N12 gives Ca1 La2 Mg3 Ni4 (C222) an E_f of -0.1 eV per atom.

PBEsol gives ordered Sr₀.₅Ca₀.₅Ti₂O₄ (Amm2) an E_f of -3.0 eV per atom.